First-principles data

hexagonal NaGeSb in P6$_3$mc, (0001)-plane biaxial strain: +1%
functional: PET-OMat-S (machine-learned potential)
remark: without LO-TO splitting
maximum zone-center phonon frequency (no LO-TO splitting): 216 cm^-1

trigonal ordered Sn$_{0.25}$Si$_{0.75}$ in P3m1, ε_[0001] = -3%, uniaxial
functional: GFN1-xTB (tight binding)
atomic volume: 24 A^3/atom

4H-zinc monosulfide, under uniaxial strain of +2.4% in the [11-20] direction, other dimensions fixed
functional: HSE06+BSE
RI at 589 nm (incl. excitons): 2.575
measured: unstrained ZnS (phase not stated): refractive index 2.37 (single value)

PtGe in Imm2
functional: hybrid DFT (HSE06)
calculated E$_{gap}$: 0.0 eV
measured: PtGe (B31, Pnma): band gap 0 eV (a metal, no gap)

orthorhombic Tb$_2$Mn$_3$CoSi$_4$ in C222
functional: DFT-PBEsol
atomic volume: 15 A^3/atom

Na2AuCoO4 in Pm
functional: mBEEF
net magnetic moment μ: 0.0 μ_B/atom

Cd8S6SeTe in R3m
functional: Stillinger-Weber (force field)
bulk elastic modulus: 58 GPa

monoclinic KICl in Cm
functional: hybrid DFT (HSE06)
bulk elastic modulus: 8 GPa